Calculated properties

the decomposition of surface-bound CHCCHC to 2 surface-bound CHC fragments on the Cu(111) facet was studied in optB88-vdW//rev-vdW-DF2 (remark: not checked against measurements), where its reaction energy with each species adsorbed separately equals 0.24 eV.
Within optB88-vdW//rev-vdW-DF2, the bond-breaking step that turns adsorbed AlCl₃ into adsorbed AlCl₂ plus chlorine adatom on Al/Ir-terminated IrAl(110) (remark: this method puts whole depositions too far uphill) is found to have a reaction energy with each species adsorbed separately of 0.02 eV.
Within optB88-vdW//rev-vdW-DF2, AlH(CH₃)₂(ads) → Al(CH₃)₂(ads) + H(ads) on Al-terminated γ-TiAl(110) (remark: this method puts whole depositions too far uphill) is found to have a reaction energy with each species adsorbed separately of -0.24 eV.
Within ωB97M-V//r²SCAN+rVV10, the reaction Ru(tmm)(CO)3 → Ru(tmm)(CO)2* + CO (Ru(tmm)(CO)3 = tricarbonyl(trimethylenemethane)ruthenium) at a full inhibitor layer of acetylacetone (enol) (bound by Hacac + OH* → C5H7O2* + H2O; 3.1 per nm²) on a-Ta₂O₅ slab with 4.7 surface OH per nm² (lateral cell area: 1.27 nm²) (remark: not checked against measurements; one patch of a glass that a learned potential made; the slab has a lower form) is found to have a reaction energy to the adsorbed products, relative to the separated reactants of 0.49 eV and a reaction energy to the fully separated products, referenced to the separated reactants of 0.55 eV.
Within optB88-vdW//r²SCAN+rVV10, the reaction F* + Hf(NMe2)4 → NMe2* + HfF(NMe2)3 (Hf(NMe2)4 = tetrakis(dimethylamido)hafnium) on amorphous Si3N4 with 4.3 F and 4.3 NH per nm² (1.16 nm² cell) (remark: not checked against measurements; its edge-sharing tetrahedra may be unusually reactive; one patch of a glass that a learned potential made; the slab has a lower form) is found to have a reaction energy to the fully separated products, referenced to the separated reactants of -0.49 eV.
CHCHCHC(CH)CHC* + O* → CCHCHC(CH)CHC* + OH* on Rh(111) was studied in RPBE//rev-vdW-DF2 (remark: not checked against measurements), where its reaction energy with each species adsorbed separately equals 0.20 eV.
CCHCHCHO* + O* → CCHCCHO* + OH* on Mo(321) was studied in r²SCAN+rVV10//rev-vdW-DF2 (remark: not checked against measurements), where its reaction energy with each species adsorbed separately equals 0.40 eV.
Within RPBE//rev-vdW-DF2, the reaction cyclo[CH(SiI)CHCHCHCH]* → cyclo[CH(Si)CHCHCHCH]* + I* on Si-terminated TiSi(210) (axes b < c < a) (remark: not checked against measurements) is found to have a reaction energy with each species adsorbed separately of 0.23 eV.
The etch step *W + *Br → WBr(g) (the W is an adatom, and takes Br from the terrace) on W(110) with 0.9×10¹⁴ Br/cm² on its terrace (lateral cell area of 1.13 nm²) was studied in RPBE//r²SCAN+rVV10 (remark: not checked against measurements), where its ΔE_rxn (to adsorbed products) equals 0.20 eV and its ΔEr to the lowest-energy adsorbed product found equals -0.16 eV.
Within ωB97M-V//r²SCAN+rVV10, the etch step (*Br)2(*O)2HfBr2 → the surface without it + HfBr4(g) (HfBr4 leaving; once the site has reacted with 4 HBr) on bare amorphous HfO2 (1.19 nm² cell) (remark: not checked against measurements; one patch of a glass that a learned potential made; other bonds change too) is found to have an energy of reaction with the products at infinite separation of 2.57 eV and a product desorption energy of 2.17 eV.
the reaction CH3CHCH2* → CH2CHCH2* + H* on Si-terminated CoSi2(111) was studied in r²SCAN+rVV10//rev-vdW-DF2 (remark: not checked against measurements), where its reaction energy with each species adsorbed separately equals -0.23 eV.
Within rev-vdW-DF2, Cl loss from SiClI₂* to give SiI₂* and Cl* on the Si-terminated (10-11) facet of hexagonal-phase MoSi₂ (remark: not checked against measurements; the surface itself rearranges) is found to have a reaction energy with each species adsorbed separately of -0.74 eV.
the breakup of surface-bound SiH₂OC(CH₃)(CHC(CH₃)(O)) into surface-bound acac and SiH₂ fragments on the IrSi(011) slab terminated by silicon (bulk cell edges b < a < c) (acac: acetylacetonate) was studied in rev-vdW-DF2 (remark: not checked against measurements), where its reaction energy with each species adsorbed separately equals 0.53 eV.
The reaction O-H* + O-Sn(NMe2)3* → (O)2Sn(NMe2)2* + HNMe2 (later ligand exchange; following O-H* + Sn(NMe2)4 → O-Sn(NMe2)3* + HNMe2; the grafted Sn is bonded to one O of the surface) on amorphous SiO₂ with an areal OH density of 4.1 groups/nm² (1.45 nm² slab cell) was studied in HSE06-D3(BJ)//r²SCAN+rVV10 (remark: not checked against measurements; one patch of a glass that a learned potential made), where its E_rxn to fully separated products equals 0.48 eV, its reaction energy with products still adsorbed equals -0.34 eV and its desorption energy of the gaseous product equals 0.82 eV.
splitting of surface-bound Ir(CH₃NC(CH₃)NCH₂)(CO)₂ into surface-bound Ir(CO)₂ and CH₃NC(CH₃)NCH₂ on iridium(111) was studied in RPBE//rev-vdW-DF2 (remark: this method puts whole depositions too far uphill), where its reaction energy with each species adsorbed separately equals -0.58 eV.
the cleavage of adsorbed SiH₂OCH(CH₂N(CH₃)₂)(CH₃) into surface-bound 1-dimethylamino-2-propoxide and SiH₂ on the nickel-terminated (100) face of delta-Ni₂Si (axes chosen so that b < a < c) (dmap: 1-dimethylamino-2-propoxide) was studied in RPBE//rev-vdW-DF2 (remark: not checked against measurements), where its reaction energy with each species adsorbed separately equals 0.53 eV.
The ligand transfer F* + TiCl4 → Cl* + TiFCl3, which hands Cl to a top Al atom (originally bonded to 4 F and 2 O) on amorphous-state AlOF (lateral cell area of 1.39 nm²) was studied in ωB97M-V//r²SCAN+rVV10 (remark: not checked against measurements; one site of one small amorphous model; the product has a lower form; the starting site has a lower form), where its energy of the separated products relative to the separated reactants equals 1.08 eV and its product desorption energy equals 1.64 eV.
the reaction CH3F* → CH3* + F* on Al-terminated RuAl(100) was studied in r²SCAN+rVV10//rev-vdW-DF2 (remark: not checked against measurements), where its reaction energy with each species adsorbed separately equals -2.65 eV.
Within r²SCAN+rVV10//rev-vdW-DF2, the reaction Ti(N(CH3)2)* → Ti* + N(CH3)2* on N/Ti-terminated TiN(100) (remark: this method puts whole depositions too far uphill) is found to have a reaction energy with each species adsorbed separately of 1.45 eV.
CH₃C(CH₂)CH₃* dissociation to CH₃C(CH₂)CH₂* + H* over the Ru/Si-terminated CsCl-type RuSi(110) slab was studied in r²SCAN+rVV10//rev-vdW-DF2 (remark: not checked against measurements), where its reaction energy with each species adsorbed separately equals 0.13 eV.
Within rev-vdW-DF2//r²SCAN+rVV10, the reaction [C4H12NSi]* + Ru(tmm)(CO)3 → [C4H12NSi]Ru(tmm)(CO)2* + CO (Ru(tmm)(CO)3 = tricarbonyl(trimethylenemethane)ruthenium) at a full inhibitor layer of bis(dimethylamino)dimethylsilane (bound by SiMe2(NMe2)2 + H* → SiC4H12N* + C2H7N; 1.8 per nm²) on a-Al₂O₃ slab with 7.2 surface OH per nm² (lateral cell area: 1.11 nm²) (remark: not checked against measurements; one patch of a glass that a learned potential made; the slab has a lower form) is found to have a reaction energy to the adsorbed products, relative to the separated reactants of 1.02 eV and a reaction energy to the fully separated products, referenced to the separated reactants of 1.01 eV.
the reaction SiBrCl* → SiCl* + Br* on Si-terminated C49-TiSi2(021) (axes a < c < b) was studied in optB88-vdW//rev-vdW-DF2 (remark: not checked against measurements), where its reaction energy with each species adsorbed separately equals -0.67 eV.
Within optB88-vdW//r²SCAN+rVV10, the reaction N-H* + MoCp2H2 → N-MoH(C5H5)2* + H2 (MoCp2H2 = bis(cyclopentadienyl)dihydridomolybdenum) on AlN(0001) surface terminated by NH₂ on three quarters of the top Al and by NH₃ on the remaining quarter (lateral cell area: 1.00 nm²) (remark: not checked against measurements; other bonds change too; the polar slab has an unscreened field) is found to have a reaction energy to the fully separated products, referenced to the separated reactants of 1.41 eV.
Within r²SCAN+rVV10//rev-vdW-DF2, CH₂C(CH₂)CH₂O* → TMM* + O* on the Ru(10-15) surface (tmm: trimethylenemethane) (remark: not checked against measurements) is found to have a reaction energy with each species adsorbed separately of -1.25 eV.
Within optB88-vdW//rev-vdW-DF2, SiCl₂N(C(CH₃)(NCH(CH₃)₂))(CH(CH₃)₂)* → iPr-amd* + SiCl₂* on the Si-terminated NiSi₂(111) surface (iPr-amd: N,N'-diisopropylacetamidinate) (remark: not checked against measurements) is found to have a reaction energy with each species adsorbed separately of -0.06 eV.
the WBr₅* + SiI₃* → WBr₄* + SiBrI₃* step on the (112) surface of tetragonal WSi₂ with Si termination was studied in RPBE//rev-vdW-DF2 (remark: this method puts whole depositions too far uphill; the surface itself rearranges; an adsorbate has partly split), where its reaction energy with each species adsorbed separately equals -0.07 eV.
Within RPBE//rev-vdW-DF2, the Al(CH₃)₃F* + TaF₄* → Al(CH₃)₂F* + Ta(CH₃)F₄* step on the (110) surface of Al₃Ta with Al termination (remark: this method puts whole depositions too far uphill) is found to have a reaction energy with each species adsorbed separately of -0.02 eV.
Within ωB97M-V//r²SCAN+rVV10, the etch step *Sr + *OH + HBr(g) → *Sr-Br + H2O(g) (HBr turning OH into H2O, with its Br going to Sr) on hydroxylated tetragonal SrTiO3(001), SrO-ended, with 3.3 OH that bridge two Sr and 3.3 lattice OH per nm² (1.21 nm² cell) (remark: not checked against measurements; the surface is metastable, as it has a lower form) is found to have an energy of the separated products relative to the separated reactants of -1.31 eV, a reaction energy with products still adsorbed, relative to the separated reactants of -1.92 eV and a product desorption energy of 0.61 eV.
Within optB88-vdW//rev-vdW-DF2, the reaction TaCl* → Ta* + Cl* on N-terminated ε-TaN(10-11) (remark: this method puts whole depositions too far uphill) is found to have a reaction energy with each species adsorbed separately of 0.49 eV.
the reaction OSiO* → SiO* + O* on Si-terminated NbSi2(10-12) was studied in rev-vdW-DF2 (remark: not checked against measurements; the surface itself rearranges), where its reaction energy with each species adsorbed separately equals -0.13 eV.
The reaction Si-O + H2O → Si-OH + H-O of one molecule with one Si-O bond in amorphous Zn2SiO4 (lowest found in a search over such bonds) was studied in r²SCAN+rVV10 (remark: this method missed its lab check on reaction energies; a learned potential made the glass; the search is unsure in glasses with a metal), where its E(product) − E(empty glass) − E(free molecule) equals -2.10 eV.
Within ωB97M-V//r²SCAN+rVV10, the etch step *OH + *OH → *O + H2O(g) (H2O forming from OH and a neighbouring OH; once the site has reacted with 2 HBr) on bare rutile TiO2(110) (1.15 nm² cell) (remark: not checked against measurements; sensitive to the slab's thickness; the initial surface may have a lower form) is found to have an energy of reaction with the products at infinite separation of 2.37 eV and a ΔE_rxn (to adsorbed products) of 0.59 eV.